Computed values

Task: estimate the DFT-HSE06 result for Cl on O's site next to a vacancy of O in monoclinic ZrO2 in P21/c (charge 0, spin 1/2, on the O site with 3 Zr at a mean 2.09 Å and the O site with 3 Zr at a mean 2.09 Å, about C1 symmetry, nucleus: Zr with 5 O at 2.11 to 2.34 Å and 1 Cl at 2.42 Å, with the most spin) (remark: hardly checked against measurements for such a metal; much of the isotropic part may be the PAW potential's error; the isotropic part is numerically unsure by about 3 MHz; the orbital term is left out, and may be large; the isotropic part lacks core polarization).
Answer: ⁹¹Zr isotropic hyperfine coupling constant 43.2 MHz

Task: estimate the PBEsol on HSE06 geometries result for Si_Hf–Vac_O in HZO in Pc, No. 7 (polar orthorhombic phase, Hf and Zr in alternate (001) planes, charge +1, spin 1/2, on the O site with 2 Hf and 2 Zr at a mean 2.19 Å, about C1 symmetry, nucleus: Zr with 6 O at 2.04 to 2.26 Å, 3.49 Å from the atom with the most spin) (remark: hardly checked against measurements for such a metal; this charge is never the stable one; much of the isotropic part may be the PAW potential's error; the isotropic part is numerically unsure by about 3 MHz; the orbital term is left out, and may be large; the isotropic part lacks core polarization).
Answer: ⁹¹Zr isotropic hyperfine coupling constant -50.1 MHz

Q: What does DD-PBE0 on HSE06 geometries give for C on O's site next to Zr on Hf's site in monoclinic HfO2 in P21/c (charge +3, spin 1/2, on the O site with 3 Hf at a mean 2.08 Å, about C1 symmetry, nucleus: Zr with 6 O at 2.01 to 2.22 Å and 1 C at 2.63 Å, part of the defect, 2.63 Å from the atom with the most spin) (remark: the isotropic part is numerically unsure by about 3 MHz; the isotropic part lacks core polarization)?
A: The ⁹¹Zr isotropic hyperfine coupling constant is 3.79 MHz.